DFT results

rock-salt TiN (Fm-3m), (110) surface, 5.9 Å film by GGA-PBE (remark: doubtful: it includes the strain energy of another functional's geometry) → specific surface energy 2.72 J m⁻²
RuNiAl3 (I4mm) by GGA-PBE → DOS within ~0.4 eV of EF 0.289 states/eV per atom
4H-Ge, (0001) surface plane, H-terminated 13.2 Å slab by GGA-PBEsol → ionization potential 4.32 eV
SnPb3S4 (Cmmm), neutral S vacancy defect (Vac_S) (next to 4 Pb and 2 Sn), calculated in a cell of 32 atoms by GGA-PBEsol → average outward displacement of the defect's nearest neighbors -0.082 Å, max. displacement of host atoms 0.222 Å
GeSc2SeTe3 (Imm2) by MACE-MPA-0 (machine-learned potential) → volume 28.6 Å^3/atom
BiSbSe2I2 (Pmc21) by PET-OMAD-S+D3(BJ) (machine-learned potential) → G_VRH 15.58 GPa, VRH Young's modulus 40.04 GPa, VRH Poisson's ratio 0.285
Zr2TiSi3O12 (P2) by GGA-PBE → enthalpy of formation -2.93 eV/atom
RbAsO2 (Pbcm) by GGA-PBEsol → computed bandgap energy 3.78 eV
Pb2ZrTiO6 (Amm2) by GGA-PBEsol (remark: without LO-TO splitting) → highest-frequency Γ mode without LO–TO splitting 788 cm⁻¹
HfSSe (P3m1) by HSE06@PBE → computed bandgap energy 1.35 eV
NbW2Si6 (C2/m) by MACE-MPA-0 (machine-learned potential) → volume 13.8 Å^3/atom
FeSi, (001) film, thickness ≈ 9 Å, Ni substituted for the outermost Fe by r²SCAN+rVV10 → conduction band minimum below the vacuum level 4.64 eV
PtPdSi (I-4m2), (100) surface plane, 4.0 Å thick film by SevenNet-l3i5 (machine-learned potential) (remark: doubtful) → specific surface energy 1.22 J m⁻²
Hf2N2O (C2/c), (001) surface plane, 4.8 Å thick film by PBE0@PBE → computed bandgap energy 2.18 eV
SnGe4Si (P3m1) by GGA-PBEsol → volume 24.2 Å^3/atom
TiTa3C3 (R3m) by GGA-PBE → DOS within ~0.4 eV of EF 0.414 states/eV per atom
Ti2VN3 (I4/mmm) by r²SCAN → cell length a 2.965 Å, c lattice constant 12.64 Å, theoretical density 5.642 g/cm3, average nearest-neighbor distance ⟨dNN⟩ 2.061 Å, minimum nearest-neighbour distance 2.025 Å
NaZnAs (P4/nmm) by PBE+D3(BJ) (remark: doubtful: it includes the strain energy of another functional's geometry) → enthalpy of formation -0.42 eV/atom
orthorhombic SiP (Cmc21), sheet, 2 layers by LAK → conduction band minimum below the vacuum level 3.79 eV
YSc4AlN6 (Pm) by GGA-PBEsol → volume 11.3 Å^3/atom
WRuO4 (Cmmm) by r²SCAN → DOS within ~0.2 eV of EF 0.393 states/eV per atom
HfZrVN3 (P3m1), (11-20) surface plane, 9.5 Å thick film by r²SCAN (remark: doubtful) → E_vac − EF 3.16 eV
Hf4Nb2C3N3 (Pm) by GGA-PBEsol → cell length a 5.539 Å, unit-cell parameter b 3.189 Å, c lattice constant 7.761 Å, theoretical density 11.85 g/cm3, average nearest-neighbor distance ⟨dNN⟩ 2.223 Å, β (conventional cell) 90.04 °
h-BN-type MgO, (11-20) surface plane, 8.8 Å thick film by GGA-PBEsol → conduction band minimum below the vacuum level 2.33 eV; vs experiment: MgO (Fm-3m): electron affinity = 0.85 eV